Task: estimate the r2SCAN result for an As atom occupying a Si lattice site (6-fold site) in TiTaSi (P31m, #157) (substituted fraction x = 1/9) (remark: doubtful: the average over energy may be far from the value at the Fermi level itself, and can even change the other way).
Answer: near-Fermi-level density of states (DOS, window half-width ≈ 0.4 eV) 0.793 states/eV per atom

Q: What does PBEsol give for a Cd atom occupying a Ge lattice site in A15 V₃Ge (Pm3̄n, #223) (substituted fraction x = 1/8)?
A: The substitution energy is 2.77 eV.

Q: What does HSE06 give for an In atom occupying an Ag lattice site (site 2 of 3) in Pd₃Ag₅ (Cmmm, #65) (substituted fraction x = 1/20)?
A: The near-Fermi-level density of states (DOS, window half-width ≈ 0.4 eV) is 0.234 states/eV per atom.

Task: estimate the LDA result for CsICl₆ (R3̄m, #166) (remark: doubtful).
Answer: electron effective mass 0.49 m_0

Q: What does r2SCAN give for HfCo₄Zn₈ (C2/m, #12)?
A: The near-Fermi-level density of states (DOS, window half-width ≈ 0.4 eV) is 0.467 states/eV per atom, the spin polarisation near the Fermi level is -16.15 % and the maximum spin magnetic moment on a single atom is 1.528 μ_B.

Q: What does r2SCAN give for the (110) facet of Fe₆CoPt₂Ni (P4mm, #99) (d_slab = 5.8 Å) (remark: doubtful)?
A: The spin polarisation near the Fermi level is -60.69 %.

Q: What does HSE06 give for the (112̄0) facet of Ga₃AlAs₃Sb (R3m, #160) (d_slab = 8.2 Å)?
A: The IP is 5.32 eV.

Q: What does HSE06 give for Cu substituting for Zn (site 2 of 3) in Ba2Zn4In3Sn (C222) (1 in 12) (remark: doubtful)?
A: The substitution energy is 0.41 eV.